Computed values

* RhNbTaTi (F-43m, #216), (110) surface plane, 4.5 Å film: GGA-PBEsol surface energy 2.34 J/m²